Calculated properties

At the r2SCAN+rVV10 level, La₄Pd₃Bi₈ (space group P4̄m2) shows a Fermi-level DOS projected onto La 5d orbitals (per eV per La atom) of 0.59, a Fermi-level DOS projected onto La 4f orbitals (per eV per La atom) of 0.13, a Fermi-level DOS projected onto Pd 4d orbitals (per eV per Pd atom) of 0.48, a Fermi-level DOS projected onto Bi 6s orbitals (per eV per Bi atom) of 0.022 and a Fermi-level DOS projected onto Bi 6p orbitals (per eV per Bi atom) of 0.60.
According to r2SCAN+rVV10, ordered NbTe₁.₅S₀.₅ (space group P3m1) has a Fermi-level DOS projected onto Nb 4d orbitals (per eV per Nb atom) of 1.03, a Fermi-level DOS projected onto Te 5s orbitals (per eV per Te atom) of 0.007, a Fermi-level DOS projected onto Te 5p orbitals (per eV per Te atom) of 0.12 and a Fermi-level DOS projected onto S 3p orbitals (per eV per S atom) of 0.30.
According to r²SCAN, Pt₃Cu₃Zn₂ (space group Pmmm) has a Fermi-level DOS projected onto Pt 5d orbitals (per eV per Pt atom) of 0.25, a Fermi-level DOS projected onto Cu 3d orbitals (per eV per Cu atom) of 0.090 and a Fermi-level DOS projected onto Zn 3d orbitals (per eV per Zn atom) of 0.011.
At the r2SCAN+rVV10 level, La7AsS5 (space group Cmcm) shows a Fermi-level DOS projected onto La 5d orbitals (per eV per La atom) of 0.70, a Fermi-level DOS projected onto La 4f orbitals (per eV per La atom) of 0.13, a Fermi-level DOS projected onto As 4s orbitals (per eV per As atom) of 0.007, a Fermi-level DOS projected onto As 4p orbitals (per eV per As atom) of 0.072 and a Fermi-level DOS projected onto S 3p orbitals (per eV per S atom) of 0.048.